Simulation summary

[HISS] Y₂IrIn in P4/mmm, no. 123: mean Fermi velocity = 4.330 10⁵ m/s
[PBEsol] HfN (hafnium nitride) in P6₃/mmc, no. 194 (remark: doubtful): mean Fermi velocity = 5.355 10⁵ m/s